scheelite-type SrMoO4 [I41/a] was studied in DFT-r2SCAN, where its lattice thermal conductivity in its best direction at 300 K by the Boltzmann equation in r2SCAN equals 3.89 W/(m K) and its rise in the lattice thermal conductivity in r2SCAN at 300 K with one isotope of each element equals 1.38 %.

Within DFT-r2SCAN, Cu<sub>4</sub>Se<sub>4</sub>Zr [#121] is found to have a lattice thermal conductivity in its best direction at 300 K by the Boltzmann equation in r2SCAN of 2.11 W/(m K).

Zn5Te4Se [I-4] (temperature: 300) was studied in DFT-r2SCAN, where its lattice thermal conductivity in its best direction at 300 K by the Boltzmann equation in r2SCAN equals 11.55 W/(m K), its mean lattice thermal conductivity with one isotope of each element at 300 K by the Boltzmann equation in r2SCAN equals 11.78 W/(m K), its share of the heat-carrying phonons' scattering that is by four-phonon collisions at 300 K by the Boltzmann equation in r2SCAN equals 13.8 %, its free path beyond which half of the heat is carried at 300 K by the Boltzmann equation in r2SCAN equals 177.5 nm, its lattice thermal conductivity along a at 300 K by the Boltzmann equation in r2SCAN equals 11.55 W/(m K) and its lattice thermal conductivity along b at 300 K by the Boltzmann equation in r2SCAN equals 11.55 W/(m K).

BiInTe [#62] was studied in r2SCAN+rVV10, where its lattice thermal conductivity in its best direction at 300 K by the Boltzmann equation in r2SCAN equals 4.19 W/(m K).